Computed values

DFT (r2SCAN) run on a-InGaZnO4 (low density, 4.75 g/cc), O atom (bonded to 1 In, 1 Ga and 1 Zn; 2.98 Å from the defect) at an O vacancy (charge 0; the missing O was bonded to 2 In and 1 Ga; nearest metals In at 1.5 Å, Ga at 1.9 Å, Zn at 3.0 Å, In at 3.1 Å and Ga at 3.4 Å) (remark: such values missed their lab check; a learned potential made the glass; includes a lasting rearrangement of the glass) finished: ¹⁷O QCC (C_Q) = 5.02 MHz, electric-field-gradient (EFG) asymmetry η = 0.18